According to HSE06//r2SCAN+rVV10, the previously adsorbate-free ($\bar{1}$11) face of monoclinic-phase HfO$_2$ in which 5.3 oxygen atoms per nm² have been exchanged for sulfur (surface unit cell of 1.31 nm²) has a HOMO level of the slab's upper half relative to vacuum of -6.94 eV and a conduction band minimum of the slab's upper half relative to vacuum of -3.56 eV. At the r2SCAN-D4//PBE0-D3(BJ) level, the gas-phase reaction Nb(NtBu)(OiPr)3 → Nb(NtBu)H(OiPr)2 + Me2CO (remark: not checked against measurements) shows a reaction enthalpy at 298 K of 199.2 kJ mol⁻¹. At the HSE06 on r2SCAN+rVV10 geometries level, ZB GaN containing 33.3% yttrium (cation basis) (relaxed lattice parameters and positions (zero stress), one Ga$_{32}$Y$_{16}$N$_{48}$ SQS, no configurational averaging) (remark: not checked against measurements) shows an energy difference from the wurtzite phase, E − E$_{wurtzite}$ of 77.1 meV per formula unit. According to ωB97X-D3(BJ), the transition state of the gas-phase reaction Hf(CH3O)3Cp + Si(NH2)4 → Hf(CH3O)2(NH2)Cp + Si(NH2)3(OCH3) (singlet path, step 2 of 2; second reactant: a molecular model of an amino group; surface modeled: silicon nitride) (remark: another of the model's groups binds in the highest saddle, which may lie too low) has a separation of the silicon and oxygen atoms between which the reaction forms a bond of 1.67 angstrom and a Mayer bond index of the Si-O bond that the reaction creates of 0.96. According to r2SCAN, B on O's site in Cu2O (Pn-3m) has a net atomic charge of B from Bader analysis, defect charge state +1 of 0.87 e, a net atomic charge of B from Bader analysis, defect charge state 0 of 0.85 e and a net atomic charge of B from Bader analysis, defect charge state -1 of 0.80 e. According to B2GP-PLYP-D3(BJ)//ωB97X-D3(BJ), gaseous Fe(O2CH) (name: (formato)iron) (remark: the quartet is spin-contaminated, so the true gap may differ much; a ground state's spin is unsure) has an electronic energy gap (quartet minus sextet) of 0.55 eV. According to r2SCAN+rVV10, the etch step (*Si)3Si(CH3) + HF(g) → (*Si)3SiF + CH4(g) (HF replacing CH3) on CH$_3$-passivated Si(111) with one CH$_3$ per outermost Si atom (1.15 nm² supercell) has a zero-point energy term ΔZPE in the reaction barrier from the adsorbed state of -0.06 eV, a ZPE correction to E$_{TS}$ (referenced to the separated reactants) of -0.02 eV, a ΔZPE_ads (before reaction) of 0.04 eV and a vibrational zero-point energy of the separated products relative to that of the separated reactants of 0.03 eV. According to RPBE//r2SCAN+rVV10, the reaction O-Sn(NMe2)3* + H2O → O-Sn(NMe2)2(OH)* + HNMe2 (co-reactant's ligand exchange; following O-H* + Sn(NMe2)4 → O-Sn(NMe2)3* + HNMe2; the grafted Sn is bonded to one O of the surface) on α-cristobalite SiO2(101) with 4.9 single silanols per nm² (1.63 nm² cell) (remark: r2SCAN+rVV10 missed its lab check on barriers; a barrierless path may exist; a lower path may exist) has a transition-state energy relative to the adsorbed state of 0.48 eV, a transition state energy with respect to the isolated reactants of 0.14 eV, a reverse barrier from the adsorbed products of 0.35 eV and an overall reaction barrier, maximum energy rise from any state to a subsequent state, including product desorption of 0.48 eV. At the r2SCAN+SOC + Boltzmann transport with a constant relaxation time level, MoSi2-type Zr$_2$Pd (No. 139) (relaxed using the r2SCAN functional) (remark: the same calculation in r2SCAN missed its lab check on Hall coefficients for a constant mean free path) shows a weak-field ordinary Hall coefficient at 295 K with the magnetic field along the a axis of 1.91 ×10⁻¹⁰ m³/C, a low-field ordinary Hall coeff. (295 K, B ∥ c, n-type negative) of -2.26 ×10⁻¹⁰ m³/C and an ordinary R$_H$ at 295 K (low-field limit, directional average, negative if electron-like) of 0.524 ×10⁻¹⁰ m³/C. According to PBEsol + dilute-defect thermodynamics, a W self-interstitial ($\mathrm{W_{i}}$) in tetragonal WSi$_2$ (tungsten disilicide) (No. 139) (remark: not checked against measurements; a host atom left its site as it relaxed; may not be converged with the cell's size) has a low-T effective defect formation energy, E$_f$^eff, for the on-stoichiometry crystal of 9.58 eV. At the BEEF-vdW on rescaled rev-vdW-DF2 geometries level, the Ru_Co defect at a site 1.9 Å under the (0001) surface of ferromagnetically ordered Co (remark: the same calculation in rev-vdW-DF2 missed its lab check on pure metals) shows an E$_f$(Ru_Co) vs. solid Ru and FM bulk Co of 0.79 eV and an E$_{segr}$ from a like site at 4.0 Å depth to this site (negative if exothermic) of 0.09 eV. According to scalar-relativistic r2SCAN, a homonuclear pair of neutral bismuth atoms in isolation (b = 0 trajectory on the lowest electronic state found, as a function of relative translational energy) (remark: not checked against measurements; lacks spin-orbit coupling, which matters here) has a distance of closest approach at 1 eV of 2.156 angstrom, a distance of closest approach at 3 eV of 2.067 angstrom, a distance of closest approach at 10 eV of 1.883 angstrom, a distance of closest approach at 30 eV of 1.648 angstrom and a distance of closest approach at 100 eV of 1.358 angstrom.